{"compound": "hydroxylated m-ZrO2(-111) slab with 4.5 bridge-bonded OH per nm² of surface", "system": "surface O atom (bonded to 3 Zr, and to Hf of the adsorbate; 0.6 Å below the adsorbate-free surface's top heavy atom) beside intact adsorbed HfI4, adsorption density 0.75 nm⁻²", "method": "r2SCAN on r2SCAN+rVV10 geometries", "remark": "a bond of the surface opens", "Bader charge of O (ground state) [e]": -1.37, "Bader charge of O (with the core hole, counting its charge) [e]": -0.85}
{"compound": "α-aluminum(III) oxide", "system": "F substituting for O paired with Zn substituting for Al, q = -2", "method": "DFT-r2SCAN", "Bader charge of O (mean over 3 atoms 2.9 Å from the defect's centre) [e]": -1.69, "Bader charge of O (one atom 3.0 Å from the defect's centre, the lower in value of 2 sorts there) [e]": -1.71, "Bader charge of O (one atom 3.0 Å from the defect's centre, the higher in value of 2 sorts there) [e]": -1.61, "Bader charge of Al (one atom 3.1 Å from the defect's centre) [e]": 2.53, "Bader charge of O (one atom 3.1 Å from the defect's centre) [e]": -1.68, "Bader charge of Al (one atom 3.4 Å from the defect's centre) [e]": 2.53}
{"compound": "monoclinic hafnium(IV) oxide", "space_group": "P21/c", "system": "Al substituting for Hf paired with a Cu interstitial, q = +2", "method": "DFT-r2SCAN", "Bader charge of O (one atom 2.8 Å from the defect's centre, the highest in value of 3 sorts there) [e]": -1.19, "Bader charge of O (one atom 2.9 Å from the defect's centre, the lower in value of 2 sorts there) [e]": -1.46, "Bader charge of O (one atom 2.9 Å from the defect's centre, the higher in value of 2 sorts there) [e]": -1.18, "Bader charge of Hf (one atom 3.2 Å from the defect's centre) [e]": 2.65, "Bader charge of Hf (one atom 3.3 Å from the defect's centre) [e]": 2.67, "Bader charge of Hf (one atom 3.6 Å from the defect's centre) [e]": 2.66}